## BaLaON (space group Pmc21)
r2SCAN results
density-of-states mass of conduction electrons: 0.49 mₑ
effective conduction band density of states (300 K): 8.5e+18 cm⁻³
ΔE to next CB: 0.77 eV
mh: 1.7 mₑ
valence band DOS mass: 2.3 mₑ
effective density of states in the valence band at 300 K: 8.5e+19 cm⁻³

## TaTi2Sb (space group No. 40)
r2SCAN results
Sb quadrupolar coupling constant CQ (absolute value): 7.63 MHz
highest Sb NQR frequency: 2.29 MHz

## Sn4Au2Ag (space group No. 12)
r2SCAN results
atomic volume: 24.2 A^3/atom

## CuPt2Mg8 (space group No. 71)
r2SCAN results
interband contribution to ε2 at 0.5 eV: 114
interband contribution to ε2 at 0.75 eV: 74
interband contribution to ε2 at 1 eV: 38
interband contribution to ε2 at 1.25 eV: 23
interband contribution to ε2 at 1.5 eV: 15
interband contribution to ε2 at 2 eV: 11

## La(CO3)(OH) (lanthanum hydroxycarbonate) (space group No. 19)
r2SCAN shifted to the HSE06 gap results
static refractive index n(0): 1.73
ε_inf: 2.98
index of refraction at 589 nm: 1.74
Δn(λ → ∞): 0.062
birefringence (λ = 589 nm): 0.064
Abbe number: 64

## CrCaNaCl6 (space group No. 163)
r2SCAN+U+rVV10 results
magnetization M: 0.33 μB/atom

## Cs3TlCa2Cl9 (space group P-3m1)
r2SCAN+rVV10 results
conduction-band effective mass parallel to the ab plane: 6.3 mₑ
electron effective mass along the c axis: 26 mₑ

## MnTiGe (space group No. 189)
r2SCAN results
site-averaged Mn spin moment (incl. induced contributions): 2.58 Bohr magnetons

## Y6Ni2Zn (space group Immm)
r2SCAN results
real part of the dielectric function at 633 nm: -5.0
absorptive part ε2 of the complex permittivity for 633 nm light: 18

## Pd2CaSr7O12 (space group No. 155)
r2SCAN results
average electron effective mass: 4.00 mₑ

## Au2PbS4 (space group No. 88)
HSE06 results
calculated direct gap Eg^dir: 0.99 eV
calculated band gap including spin-orbit coupling: 0.70 eV
calculated minimum vertical band gap in the presence of SOC: 1.01 eV

## Ga2Au8Ge (space group No. 12)
HSE06 results
calculated electronic band gap: 0.00 eV

## Ir2Co (space group No. 164)
r2SCAN results
remark: metallic, and in good metals electrons carry most of the heat
K/μ: 1.76
longitudinal sound velocity vL: 5.45 km/s
transverse acoustic velocity: 3.10 km/s
Debye sound velocity vD: 3.45 km/s
ΘD: 434 K
κL,min: 1.2 W/(m K)

## NbNi2Pt6 (space group C2/m)
r2SCAN results
modulus of elasticity in shear: 90.6 GPa
Young's modulus: 242 GPa
transverse contraction ratio: 0.33
mass per unit volume: 17.5 g cm⁻³
inverse volume compressibility: 244 GPa
elastic anisotropy index Aᵁ: 0.47

## RuCr2Nb3 (space group No. 123)
r2SCAN results
⟨ε2^inter⟩ (800–2500 nm): 34

## Ba2Pd3Sn4Ge (space group P-4m2)
r2SCAN results
Ge quadrupolar coupling constant CQ (absolute value): 54.8 MHz
highest Ge NQR frequency: 9.13 MHz